We ran r2SCAN+U on Pb2Pu2O7 (lead plutonium oxide) (space group No. 8) and found that its average Bader volume of Pb is 22.3 Å3, its average Bader volume of Pu is 15.2 Å3 and its average Bader volume of O is 15.0 Å3.
When Ta3Nb2B6 (space group Cmmm) is calculated with r²SCAN, the average Bader volume of Ta is 12.5 Å3, the average Bader volume of Nb is 12.6 Å3 and the average Bader volume of B is 9.2 Å3.
We ran r²SCAN on LiTlS2 (lithium thallium sulfide) (space group No. 33) and found that its average Bader volume of Li is 3.7 Å3, its average Bader volume of Tl is 24.1 Å3 and its average Bader volume of S is 33.8 Å3.
We ran r2SCAN+rVV10 on Rb2U2SnTe6 (rubidium uranium tin telluride) (space group No. 12) and found that its average Bader volume of Rb is 30.8 Å3, its average Bader volume of U is 23.2 Å3, its average Bader volume of Sn is 25.9 Å3 and its average Bader volume of Te is 49.0 Å3.